Calculated properties

We ran harmonic transition-state theory on RPBE//rev-vdW-DF2 on the reaction Ru(CH2CHCHCH2)* → Ru(CH2CHCHCH)* + H* on Ru(10-15) and found that its log10 of the forward rate constant in s⁻¹ (200 °C) is 7.3, its log10 of the forward rate constant in s⁻¹ (300 °C) is 8.3, its log10 of the forward rate constant in s⁻¹ (400 °C) is 9.0 and its log10 of the backward rate constant in s⁻¹ (300 °C, per site at unit coverages) is 5.6.
When the CH3OH_ads → CH2OH_ads + H_ads step on the Ru/Si-terminated surface of CsCl-type RuSi(110) is calculated with harmonic transition-state theory on r²SCAN+rVV10//rev-vdW-DF2 (remark: the same calculation in rev-vdW-DF2 missed its lab check on barriers), the log10 of the forward rate constant in s⁻¹ (200 °C) is 1.1, the log10 of the forward rate constant in s⁻¹ (300 °C) is 3.2, the log10 of the forward rate constant in s⁻¹ (400 °C) is 4.6, the log10 of the backward rate constant in s⁻¹ (300 °C, per site at unit coverages) is 7.7 and the log10 of the reaction probability per collision from the gas (300 °C) is -7.2.
When the reaction MoF5* + SiH3* → MoF4* + SiH3F* on Si-terminated hexagonal MoSi2(10-11) is calculated with harmonic transition-state theory on r²SCAN+rVV10//rev-vdW-DF2 (remark: the same calculation in rev-vdW-DF2 missed its lab check on barriers; the surface itself rearranges; the barrier may be too low, as DFT didn't follow the whole path), the log10 of the forward rate constant in s⁻¹ (200 °C, per site at unit coverages) is -0.1, the log10 of the forward rate constant in s⁻¹ (300 °C, per site at unit coverages) is 2.3, the log10 of the forward rate constant in s⁻¹ (400 °C, per site at unit coverages) is 4.0 and the log10 of the backward rate constant in s⁻¹ (300 °C, per site at unit coverages) is 5.2.
When the reaction cyclo[CCCH2CHCHCCH2CH]* + O* → cyclo[CCCH2CHCHCCHCH]* + OH* on Rh(111) is calculated with harmonic transition-state theory on optB88-vdW//rev-vdW-DF2 (remark: the same calculation in rev-vdW-DF2 missed its lab check on barriers), the log10 of the forward rate constant in s⁻¹ (200 °C, per site at unit coverages) is 1.8, the log10 of the forward rate constant in s⁻¹ (300 °C, per site at unit coverages) is 3.8, the log10 of the forward rate constant in s⁻¹ (400 °C, per site at unit coverages) is 5.3 and the log10 of the backward rate constant in s⁻¹ (300 °C, per site at unit coverages) is 3.5.
When *CH3C(CH2)CH3 + *O → *CH3C(CH2)CH2 + *OH on Mo(110) is calculated with harmonic transition-state theory on r²SCAN+rVV10//rev-vdW-DF2 (remark: the same calculation in rev-vdW-DF2 missed its lab check on barriers), the log10 of the forward rate constant in s⁻¹ (200 °C, per site at unit coverages) is 0.6, the log10 of the forward rate constant in s⁻¹ (300 °C, per site at unit coverages) is 2.8, the log10 of the forward rate constant in s⁻¹ (400 °C, per site at unit coverages) is 4.3 and the log10 of the backward rate constant in s⁻¹ (300 °C, per site at unit coverages) is 4.3.
When splitting of chemisorbed CH3NH into adsorbed CH3N and a hydrogen adatom on Al-terminated Al3Ti(110) is calculated with harmonic transition-state theory on optB88-vdW//rev-vdW-DF2 (remark: the same calculation in rev-vdW-DF2 missed its lab check on barriers), the log10 of the forward rate constant in s⁻¹ (200 °C) is 5.6, the log10 of the forward rate constant in s⁻¹ (300 °C) is 6.9, the log10 of the forward rate constant in s⁻¹ (400 °C) is 7.8 and the log10 of the backward rate constant in s⁻¹ (300 °C, per site at unit coverages) is 4.3.
When the dissociation of SiH3N(C(CH3)(NCH3))(CH3)* into SiH2N(C(CH3)(NCH3))(CH3)* and H* on Ni/Si-terminated NiSi(111) is calculated with harmonic transition-state theory on r²SCAN+rVV10//rev-vdW-DF2 (remark: the same calculation in rev-vdW-DF2 missed its lab check on barriers; the barrier may be too low, as DFT didn't follow the whole path; it probably has a faster way to split), the log10 of the forward rate constant in s⁻¹ (200 °C) is 12.7, the log10 of the forward rate constant in s⁻¹ (300 °C) is 12.8, the log10 of the forward rate constant in s⁻¹ (400 °C) is 12.9, the log10 of the backward rate constant in s⁻¹ (300 °C, per site at unit coverages) is 5.1 and the log10 of the reaction probability per collision from the gas (300 °C) is 0.0.
When the reaction Al(C2H5)I* → AlI* + C2H5* on Al-terminated θ-CuAl2(001) is calculated with harmonic transition-state theory on r²SCAN+rVV10//rev-vdW-DF2 (remark: the same calculation in rev-vdW-DF2 missed its lab check on barriers), the log10 of the forward rate constant in s⁻¹ (200 °C) is 5.8, the log10 of the forward rate constant in s⁻¹ (300 °C) is 6.9, the log10 of the forward rate constant in s⁻¹ (400 °C) is 7.7 and the log10 of the backward rate constant in s⁻¹ (300 °C, per site at unit coverages) is 9.0.
When dissociation of adsorbed C2H2 into 2 adsorbed CH on Ir(111) at a C precoverage of 3.9 nm⁻² (surface cell area 1.03 nm²) is calculated with harmonic transition-state theory on r²SCAN+rVV10//rev-vdW-DF2 (remark: the same calculation in rev-vdW-DF2 missed its lab check on clean surfaces' barriers; the search may have missed a lower arrangement of the layer; the barrier may be far too high, as the top wasn't joined to the reactant; no saddle, as the path falls straight to the products), the log10 of the forward rate constant in s⁻¹ (200 °C) is 4.3, the log10 of the forward rate constant in s⁻¹ (300 °C) is 5.8, the log10 of the forward rate constant in s⁻¹ (400 °C) is 6.8 and the log10 of the backward rate constant in s⁻¹ (300 °C, per site at unit coverages) is 3.3.
When the reaction Co(iPr-dad)2* → Co(iPr-dad)* + iPr-dad* on Al/Co-terminated CoAl(110) (iPr-dad: 1,4-diisopropyl-1,4-diazabutadiene) is calculated with harmonic transition-state theory on rev-vdW-DF2 (remark: this method missed its lab check on barriers; DFT didn't follow the whole path), the log10 of the forward rate constant in s⁻¹ (200 °C) is 7.5, the log10 of the forward rate constant in s⁻¹ (300 °C) is 8.8, the log10 of the forward rate constant in s⁻¹ (400 °C) is 9.7, the log10 of the backward rate constant in s⁻¹ (300 °C, per site at unit coverages) is -13.7 and the log10 of the reaction probability per collision from the gas (300 °C) is 0.0.
When the surface reaction SiClF_ads → SiF_ads + Cl_ads on Ti5Si3(0001), Si/Ti termination is calculated with harmonic transition-state theory on optB88-vdW//rev-vdW-DF2 (remark: the same calculation in rev-vdW-DF2 missed its lab check on barriers; the program warned about an electronic state; the barrier may be too low, as DFT didn't follow the whole path), the log10 of the forward rate constant in s⁻¹ (200 °C) is 8.3, the log10 of the forward rate constant in s⁻¹ (300 °C) is 9.2, the log10 of the forward rate constant in s⁻¹ (400 °C) is 9.9 and the log10 of the backward rate constant in s⁻¹ (300 °C, per site at unit coverages) is 1.7.
When SiH3SiH2* → SiH3* + SiH2* on Si-terminated NiSi2(111) is calculated with harmonic transition-state theory on rev-vdW-DF2 (remark: this method missed its lab check on barriers), the log10 of the forward rate constant in s⁻¹ (200 °C) is 5.1, the log10 of the forward rate constant in s⁻¹ (300 °C) is 6.3, the log10 of the forward rate constant in s⁻¹ (400 °C) is 7.1 and the log10 of the backward rate constant in s⁻¹ (300 °C, per site at unit coverages) is 4.5.